First-principles data

Calculations on a surface Zr atom (bonded to 7 O, and to F of the adsorbate; 1.4 Å below the adsorbate-free surface's top heavy atom) beside reacted hexafluorobutadiene (split into C4F4 (on O and Zr) and 2 × F (on Zr)) on clean monoclinic ZrO$_2$(-111) slab (surface coverage 0.75 nm⁻²) with PBEsol ΔSCF on r2SCAN+rVV10 geometries (remark: its lab check passed, but had no case like this; other products may be lower; less sure for a transition metal in a compound) yield a core-level Zr 3d5/2 binding-energy shift (relative to the substrate's own line) of -0.13 eV.

With ωB97M-V//r2SCAN+rVV10, we obtain for the ligand transfer O* + MoF6 → O-MoF5* + F*, which hands F to a top Hf atom (originally bonded to 6 O) on bare monoclinic HfO2(-111) (1.31 nm² cell) (remark: not checked against measurements) an adsorption energy before reaction (negative if bound) of -2.90 eV and a reaction energy (from the separated reactants to the product) of -3.12 eV.

Calculations on wurtzite AlN with Er on 41.7% of the cation sites (stress-free, one quasi-random Al28Er20N48 cell) with PBEsol (remark: the same calculation in HSE06 missed its lab check; 4f levels left out) yield a calculated band gap (counting any defect levels) of 2.5 eV.

With PBE0-D3(BJ), we obtain for the gas-phase reaction Ga(NMe2)2(OiPr) → Ga(NMe2)(OiPr) + NMe2 (remark: not checked against measurements) a bond dissociation enthalpy at 298 K of 284.8 kJ/mol and a reaction entropy at 298 K and 1 bar of 189 J/(mol K).

Calculations on nickel cluster (n = 2) on a graphene support (unreacted with the surface) with PBEsol (remark: the same calculation in r2SCAN+rVV10 missed its lab check) yield an energy of the heaped or upright form less the flat-lying form of -0.02 eV.

With r2SCAN+rVV10, we obtain for layered hexagonal (held flat) AlN with In on 25% of the cation sites, with the dopants filling adjacent basal planes in turn (stress-free, Al36In12N48 cell) (remark: not checked against measurements) an energy relative to the wurtzite phase of 387.1 meV per formula unit.

With PBEsol + dilute-defect thermodynamics, we obtain for TiSi$_2$ (Cmcm, No. 63) (Si excess of 0.2 at.%) (remark: the same calculation in r2SCAN missed its lab check on diffusion in compounds; a lower path may exist) an effective activation energy at 300 °C of diffusion by the Ti vacancy, formation plus migration (along c) of 4.10 eV, an effective activation energy at 300 °C of diffusion by the divacancy, formation plus migration (along c) of 3.85 eV and an effective activation energy at 300 °C of diffusion by the Ti interstitial, formation plus migration (along c) of 8.08 eV.

With optB88-vdW//r2SCAN+rVV10, we obtain for the reaction N-H* + HfCp2Cl2 → N-Hf(C5H5)Cl2* + CpH (HfCp2Cl2 = dichlorobis(cyclopentadienyl)hafnium) on amorphous Si$_3$N$_4$, surface groups: 4.3 NH$_2$/nm² + 4.3 NH/nm² (1.16 nm² supercell) (remark: r2SCAN+rVV10 missed its lab check on barriers; a higher saddle may lie on the way; its edge-sharing tetrahedra may be unusually reactive; one patch of a glass that a learned potential made; the slab has a lower form) a transition-state energy (relative to the separated reactants) of 0.55 eV.

Calculations on $\mathrm{C_{O}}$-$\mathrm{H_{i}}$ in β-Ga$_2$O$_3$ (C2/m, No. 12) (charge -1, on the O site with 3 Ga at 1.84 to 1.94 Å, atom: O with 4 Ga at 1.83 to 2.19 Å, 2.8 Å from the defect) with r2SCAN ΔSCF (remark: such values missed their lab check) yield a core-level O 1s binding-energy shift (relative to the same site in the perfect crystal) of -0.90 eV, a core-level O 1s binding-energy shift (relative to the mean over O's sites in the perfect crystal) of -0.80 eV, an initial-state part of the O 1s shift (relative to the same site in the perfect crystal) of -0.86 eV and a final-state (screening) part of the O 1s shift (relative to the same site in the perfect crystal) of -0.04 eV.

Calculations on polar Pca2₁ HfO$_2$ containing Fe on 6.25% of cation sites together with compensating O-site vacancies on 1.56% of O sites (zero stress, one Hf$_{30}$Fe$_2$O$_{63}$ SQS supercell, coherent switching, oxygen moving across the cation planes, Pbcm pathway) with LDA (remark: the same calculation in r2SCAN+rVV10 missed its lab check; real films switch at far lower fields) yield an intrinsic coercive field from the path's steepest slope (forward) of 16.4 MV/cm and an intrinsic coercive field from the path's steepest slope (backward) of 16.1 MV/cm.

With r2SCAN, we obtain for a Ga atom (bonded to 3 O; to 4 O without the defect; 1.84 Å from the defect) at an O vacancy (charge 0; the missing O was bonded to 2 Ga and 2 Zn; nearest metals Zn at 1.7 Å, Ga at 1.8 Å, Ga at 1.8 Å, Zn at 2.6 Å and Zn at 3.1 Å) in amorphous Ga-Zn-O with Ga:Zn = 1:1 (remark: not checked against measurements; a learned potential made the glass; with the core hole its sign may differ) an initial-state Ga 1s binding-energy shift (relative to its element's mean in the defect-free film) of 0.49 eV and an initial-state Ga 1s binding-energy shift (relative to the same atom without the defect) of 0.46 eV.

Calculations on a pair of neutral Ni and Pb atoms in vacuum (lowest-energy state found, with respect to the isolated atoms) with scalar-relativistic ωB97M-V (remark: not checked against measurements; lacks spin-orbit coupling, which matters here) yield an interaction energy (1.6 Å apart) of 11.91 eV, an interaction energy (1.8 Å apart) of 3.473 eV, an interaction energy (2 Å apart) of 0.142 eV and an interaction energy (2.2 Å apart) of -1.256 eV.